Hf-Ti-Mn-Ir compound HfTiMnIr (F-43m) / r²SCAN / real permittivity ε′ at 633 nm: 15 / ε_2 at 633 nm: 32
calcium cobalt silicide CaCo2Si2 (I4/mmm) / r²SCAN / real permittivity ε′ at 633 nm: -1.4 / ε_2 at 633 nm: 12
Y-Pd-Ga compound Y3PdGa5 (P-62m) / r²SCAN / real permittivity ε′ at 633 nm: 3.4 / ε_2 at 633 nm: 27
Hf-Zr-W compound HfZrW4 (F-43m) / r²SCAN / real permittivity ε′ at 633 nm: 9.5 / ε_2 at 633 nm: 32
barium platinum tin arsenide BaPt2SnAs (P2_1/m) / r²SCAN / real permittivity ε′ at 633 nm: -6.6 / ε_2 at 633 nm: 14
ZnGeAsP (R3m) / r²SCAN / real permittivity ε′ at 633 nm: 12 / ε_2 at 633 nm: 6.3
Ti-Ir-Zn compound TiIrZn (Cmcm) / r²SCAN / real permittivity ε′ at 633 nm: 7.5 / ε_2 at 633 nm: 18
calcium platinum phosphide Ca2PtP2 (C2/m) / r²SCAN / real permittivity ε′ at 633 nm: 5.1 / ε_2 at 633 nm: 10
CsGaSnTe3 (Cmcm) / r2SCAN+rVV10 / real permittivity ε′ at 633 nm: 13 / ε_2 at 633 nm: 5.2
V-Cr-Al compound V3Cr2Al (P4/mmm) / r²SCAN / real permittivity ε′ at 633 nm: 13 / ε_2 at 633 nm: 25
europium (Cmme) / r²SCAN / real permittivity ε′ at 633 nm: -5.6 / ε_2 at 633 nm: 15
La-Rh-Zn compound La2RhZn5 (Cmcm) / r²SCAN / real permittivity ε′ at 633 nm: -9.5 / ε_2 at 633 nm: 17